Compound	Space group	Case	Functional	Remark	Result
freestanding (101)-oriented tetragonal HfO2 (P42/nmc) thin film with a thickness of 6 cation layers	-	indexed on a 3.6 × 3.6 × 5.2 Å cell, 1×2 cell, bare, doped with 2 Y for Hf and 1 O vacancy per 89 Å² cell, dopants in the outermost cation layer	r²SCAN+rVV10	not checked against measurements; the doped film is only metastable; the k-mesh can miss a band edge	depth of the valence band maximum below the vacuum level of the face near the dopants 7.05 eV; ionisation potential of the surface furthest from the dopants 7.19 eV; depth of the conduction band minimum below the vacuum level of the face near the dopants 2.13 eV; far-side electron affinity 2.27 eV; theoretical VBM–CBM gap (counting any surface states) 4.92 eV
gas-phase DEA reaction CF2ClBr + e⁻ → CF2Br + Cl⁻	-	-	CCSD(T)//ωB97X-D3(BJ)	not checked against measurements	thermodynamic threshold energy at 0 K -0.11 eV
2H-WSe2 (P63/mmc) with 12.5% of the W atoms replaced by Nb (2.0×10²¹ cm⁻³)	-	layered crystal in bulk form, neutral dopant superlattice, r2SCAN+rVV10 cell parameters of the undoped host, SOC excluded	TASK on r²SCAN+rVV10 geometries	not checked against measurements	carrier group velocity at the Fermi surface divided by that of the pristine host band, corrected for the array's zone folding 0.97; unfolded spectral weight at the Fermi wave vector kF 89 %; fraction of the band's weight on niobium at the Fermi surface 13 %; contribution of the replaced host atom to the band at the Fermi surface before doping 9.5 %
NiAl (nickel monoaluminide)	#221	Mn(Al)	DFT-r2SCAN	not checked against measurements	ΔEf relative to the most stable Mn site (Ni-rich limit set by E_f = 0 for a native defect) 0.00 eV; ΔEf relative to the most stable Mn site (Al-rich limit set by E_f = 0 for a native defect) 0.43 eV; formation energy relative to the most stable Mn site, at the midpoint of the chemical potential range 0.00 eV
amorphous-phase InGaZnO4	-	O atom (bonded to 2 In, 1 Ga and 1 Zn at 1.87 to 2.24 Å), quenched sample no. 2, free of defects	r²SCAN with semicore states	such values missed their lab check; a learned potential made the glass	¹⁷O quadrupole coupling C_Q (eQV_zz/h) 2.21 MHz
V8N	#136	-	RPBE//rev-vdW-DF2	not checked against measurements	free energy of formation at 200 °C from solid vanadium and N2 gas at 1 bar, with harmonic phonons -0.218 eV atom⁻¹; free energy of formation at 300 °C from solid vanadium and N2 gas at 1 bar, with harmonic phonons -0.202 eV atom⁻¹; free energy of formation at 400 °C from solid vanadium and N2 gas at 1 bar, with harmonic phonons -0.186 eV atom⁻¹
monoclinic hafnium dioxide	#14	In(Hf)	r²SCAN with HSE06 band edges + a polaron self-interaction correction	a charge may not be stable; the host's gap may be too narrow; the carriers probably lie mostly on the host's atoms; this method missed its lab check	(+1/0) thermodynamic transition level above the valence band edge 0.70 eV; (+1/0) thermodynamic transition level below the conduction band edge 4.99 eV; (0/-1) thermodynamic transition level above the valence band edge 0.85 eV; (0/-1) thermodynamic transition level below the conduction band edge 4.83 eV
a free-standing (110) film of 6 cation layers cut from tetragonal (P42/nmc) Hf0.5Zr0.5O2	-	indexed on a 3.6 × 3.6 × 5.2 Å cell, Hf and Zr in alternate planes, at -1.5% biaxial strain, bare	r²SCAN+rVV10	not checked against measurements; it may have no barrier to the lower form; only metastable; the k-mesh can miss a band edge	depth of the bulk conduction band minimum below the mean vacuum level of the two faces 3.52 eV
fluorinated silica glass (SiOF) at 7 at.% F (simulated as Si36F8O68)	-	reaction Si-F + H2O → Si-OH + HF of one molecule with one Si-F bond, for one reaction site picked to give a low-energy transition state, where F bonded to 1 Si is displaced from Si bonded to 1 F and 3 O, breaking a 1.59 Å bond	transition-state theory on r²SCAN+rVV10	not checked against measurements; the glass is a bond-switching model; may be several orders of magnitude too high; no tunnelling or back reaction	lg k at 25 °C (rate constant k in s⁻¹, reactant molecule already beside the bond) -5.8; log₁₀ of the pseudo-first-order rate constant per bond in s⁻¹, in equilibrium with gas at 1 bar and 25 °C -6.4
polar dissociation of an isolated RuI(CO)2 molecule to RuI(CO)⁻ and CO⁺ by electron impact	-	-	ωB97M-V//ωB97X-D3(BJ)	not checked against measurements	thermodynamic threshold energy at 0 K 13.58 eV
amorphous Al2O3 with 7.2 OH per nm²	-	reaction MoCl5 → MoCl4* + Cl* at a full inhibitor layer of ethanol (bound by EtOH + OH* → C2H5O* + H2O; 5.4 per nm²), less one molecule per cell,, 1.11 nm² cell, gas at 10 Pa	transition-state theory on rev-vdW-DF2//r²SCAN+rVV10	not checked against measurements; from a constrained structure, not a true saddle; one patch of a glass that a learned potential made; the slab has a lower form; the true top may be higher; with estimated vibrations	base-10 logarithm of the unimolecular rate constant from the adsorbed state in s⁻¹ at 400 °C -2.6
the gas-phase reaction CH2CHNCH2 → CH2CNCH2 + H	-	-	r²SCAN-D4//PBE0-D3(BJ)	not checked against measurements	ΔHr(T = 298 K) 365.2 kJ mol⁻¹
rock salt GaN with Sc on 16.7% of the cation sites	-	stress-free, one quasi-random Ga40Sc8N48 cell	HSE06 on r²SCAN+rVV10 geometries	the same calculation in r2SCAN+rVV10 missed its lab check	ΔE vs. wurtzite (B4) 648.9 meV per formula unit
Mn solute at the Σ13(320)[001] symmetric tilt grain boundary of fcc Cu	-	taking the place of copper atoms, 1.45 solute atoms per square nanometre	r²SCAN + Landauer transport	this method missed its lab check on pure metals' clean boundaries; what a magnetic solute adds depends strongly on the functional; may not be converged	solute-induced increase in specific grain boundary resistance 0.038 fΩ m²; specific resistance 0.156 fΩ m²; mean probability of electron backscattering at the interface 15.3 %; area-normalised Landauer conductance, G/A 0.9866 ×10¹⁵ S/m²
2H-molybdenum(IV) selenide	-	B(Se)	r²SCAN+rVV10 with HSE06 band edges	-	(0/-1) thermodynamic transition level above the valence band edge 0.29 eV; (0/-1) thermodynamic transition level below the conduction band edge 1.10 eV
(111)-oriented CoSi2 with a bare surface ending in the atomic planes Si, Co, Si	-	surface Co atom (bonded to 7 Si, and to Cl of the adsorbate; 0.5 Å below the adsorbate-free surface's top heavy atom) beside reacted HfCl4 (split into Cl3Hf (on Co and Si) and Cl (on Co and Si)), coverage = 0.91/nm2	PBEsol ΔSCF on r²SCAN+rVV10 geometries	its lab check passed, but had no case like this; other products may be lower	EB(Co 2p3/2) − EB(substrate Co 2p3/2) -0.26 eV